Calculated properties

Q: What does r²SCAN give for Al on the Ge site in rutile GeO2?
A: The Q_Bader(Al), q = -1 is 2.61 e.

Task: estimate the r2SCAN+rVV10 result for a top Al atom (originally bonded to 3 F and 3 O) carrying 3 I (the surface has 3 F fewer) on α-Al2O3(0001) slab with a fluorinated surface holding 10.2 F per nm² (in a rebuilt form of the surface, 1.37 nm² cell) (remark: a state may be metastable; the starting site has a lower form; the surface has many rebuilt forms, and lower ones may exist).
Answer: atomic charge of Al from Bader analysis 2.42 e, total ligand charge from Bader analysis -2.14 e, outward shift of the Al atom 0.02 Å, shortest surface bond of the Al atom 1.89 Å and number of unbroken bonds between the Al atom and the surface 3

Q: What does GGA-PBEsol give for Al on Ti's site in a stack of monoclinic HfO2(010) between TiN(001) electrodes with 3.7 more O per nm² (in the electrode's outer plane at interface 1, at a site bonded to 5 N + 1 O, 9.4×10¹³ per cm²) (remark: one site in one model)?
A: The net atomic charge of Al from Bader analysis is 2.48 e.

Q: What does r2SCAN+rVV10 give for a top Al atom (originally bonded to 5 F) carrying 1 py (py = pyridine) on α-AlF3(01-12), five-coordinated site (1.92 nm² cell)?
A: The atomic charge of Al from Bader analysis is 2.64 e, the total ligand charge from Bader analysis is 0.08 e, the outward shift of the Al atom is 0.27 Å, the shortest surface bond of the Al atom is 1.79 Å and the number of unbroken bonds between the Al atom and the surface is 5.

Task: estimate the r2SCAN+rVV10 result for an Al interstitial defect in 3R-MoS2.
Answer: Q_Bader(Al), q = +3 2.40 e, Q_Bader(Al), q = +2 2.29 e and Q_Bader(Al), q = +1 2.17 e

Q: What does r2SCAN+rVV10 give for a top Al atom (originally bonded to 3 N and 3 F) carrying 3 Cl (the surface has 3 F fewer) on AlN(0001), with three F for every four top Al atoms (1.33 nm² cell) (remark: the polar slab has an unscreened field)?
A: The atomic charge of Al from Bader analysis is 2.50 e, the total ligand charge from Bader analysis is -2.50 e, the outward shift of the Al atom is -0.08 Å, the shortest surface bond of the Al atom is 1.90 Å and the number of unbroken bonds between the Al atom and the surface is 3.

Task: estimate the GGA-PBEsol result for Al on Ru's site in a stack of amorphous HfO2 between Ru(0001) electrodes (in the electrode's outer plane at interface 1, at a site bonded to 1 Hf + 9 Ru, 10.5×10¹³ per cm²) (remark: one site in one model).
Answer: net atomic charge of Al from Bader analysis 1.35 e

Task: estimate the GGA-PBEsol result for the Al_Ta substitutional defect in the TaN(001)/m-HfO2(001)/TaN(001) heterostructure (in the electrode's outer plane at interface 1, at a site bonded to 4 N + 1 O, 7.5×10¹³ per cm²) (remark: one site in one model).
Answer: net atomic charge of Al from Bader analysis 2.41 e

Q: What does HSE give for substitutional Al on the Mo site in the Mo(110)/amorphous Al2O3/Mo(110) stack with 6.2 extra O atoms per nm² (1.0 Å from the electrode's outer plane at interface 1, at a site bonded to 6 Mo + 3 O, 8.9×10¹³ per cm²) (remark: one site in one model)?
A: The net atomic charge of Al from Bader analysis is 1.95 e.

Task: estimate the HSE result for Al_Ti in the TiN(001)/a-Al2O3/TiN(001) stack with 5.2 excess O per nm² (2.0 Å from the electrode's outer plane at interface 1, at a site bonded to 5 N + 1 O, 8.6×10¹³ per cm²) (remark: one site in one model; the defect moves or rebonds away from this site; includes another atom's leaving its site).
Answer: net atomic charge of Al from Bader analysis 2.58 e

Q: What does r²SCAN give for Al on Pb's site in tetragonal PbTiO3 [P4mm]?
A: The Q_Bader(Al), q = +1 is 2.56 e.

Task: estimate the HSE result for Al on Ti's site in a stack of amorphous SiO2 between TiN(001) electrodes with 1.7 more O per nm² (in the electrode's outer plane at interface 1, at a site bonded to 5 N, 8.6×10¹³ per cm²) (remark: one site in one model).
Answer: net atomic charge of Al from Bader analysis 2.50 e